DFT results

Zr$_{3}$Ti$_{4}$N$_{7}$ in No. 12, +1.6% [001] uniaxial strain by PET-OMAD-S (machine-learned potential) -> total energy per atom referenced to zero strain 2.963 meV/atom, σ (uniaxial, tension positive) 5.610 GPa
Nb$_{2}$S$_{3}$Se, nanosheet, +4.8% in-plane biaxial strain by MACE-MPA-0 (machine-learned potential) -> total energy per atom referenced to zero strain 47.28 meV/atom, mean in-plane 2D stress (positive = tensile) 4.635 N/m
wurtzite SiGe, ε$_{biax}$ = +2.4% in the (11$\bar{2}$0) plane by LDA -> total energy per atom referenced to zero strain 14.11 meV/atom, average in-plane stress (tensile positive) 4.433 GPa
ScInN$_{2}$ in No. 12, ε$_{biax}$ = +1.5% in the (001) plane by MACE-MPA-0 (machine-learned potential) -> total energy per atom referenced to zero strain 6.216 meV/atom, average in-plane stress (tensile positive) 5.284 GPa
InGa2AlSb4 in R3m, +1.5% uniaxial strain along [0001] by PBEsol -> total energy per atom referenced to zero strain 1.754 meV/atom, σ (uniaxial, tension positive) 1.276 GPa
Ti$_{2}$PBr in No. 187, ε$_{biax}$ = +2% in the (0001) plane by PET-OMAD-S (machine-learned potential) -> total energy per atom referenced to zero strain 3.836 meV/atom, average in-plane stress (tensile positive) 1.737 GPa
SnSiGe$_{2}$ in No. 156, (0001) biaxial strain, ε$_{∥}$ = +1.6%, ε$_{⊥}$ = 0 by PBE -> total energy per atom referenced to zero strain 5.313 meV/atom, average in-plane stress (tensile positive) 2.055 GPa
Mn3O4 in Fdd2, -1.6% uniaxial strain along [001] by PET-OMat-S (machine-learned potential) (remark: doubtful) -> total energy per atom referenced to zero strain 0.705 meV/atom, σ (uniaxial, tension positive) -1.046 GPa
MgGeN2 in P3m1, +0.8% uniaxial strain along [0001] by PBE+D3 -> total energy per atom referenced to zero strain 0.583 meV/atom, σ (uniaxial, tension positive) 2.067 GPa
Bi$_{4}$SeTe$_{5}$, nanosheet, +1% uniaxial strain along the shortest lattice vector by PBE -> total energy per atom referenced to zero strain 0.423 meV/atom, σ$_{2D}$ (uniaxial, tensile positive) 0.501 N/m
HAlO$_{2}$, nanosheet, uniaxial strain of -1.2% in the sheet plane, transverse to the shortest primitive vector by MACE-MPA-0 (machine-learned potential) -> total energy per atom referenced to zero strain 0.875 meV/atom, σ$_{2D}$ (uniaxial, tensile positive) -1.766 N/m
Pb2ZrTiO6 in Pmm2, -1% biaxial strain in the (010) plane by PET-OMAD-S+D3(BJ) (machine-learned potential) -> total energy per atom referenced to zero strain 1.858 meV/atom, average in-plane stress (tensile positive) -2.335 GPa
HfTiS$_{4}$ in No. 164, (0001) biaxial strain, ε$_{∥}$ = +2%, ε$_{⊥}$ = 0 by PET-OMat-S+D3(BJ) (machine-learned potential) -> total energy per atom referenced to zero strain 7.997 meV/atom, average in-plane stress (tensile positive) 3.171 GPa
niobium monophosphide in No. 109, ε$_{biax}$ = -3% in the (110) plane by PBE -> total energy per atom referenced to zero strain 41.57 meV/atom, average in-plane stress (tensile positive) -14.70 GPa
Sc$_{3}$AlN$_{4}$ in No. 166, ε = -2.4% along [0001], all other strain components zero by PBEsol -> total energy per atom referenced to zero strain 9.288 meV/atom, σ (uniaxial, tension positive) -11.60 GPa
Sc$_{4}$InAlN$_{6}$ in No. 12, -2% [001] uniaxial strain by PET-OMat-S (machine-learned potential) -> total energy per atom referenced to zero strain 4.967 meV/atom, σ (uniaxial, tension positive) -7.118 GPa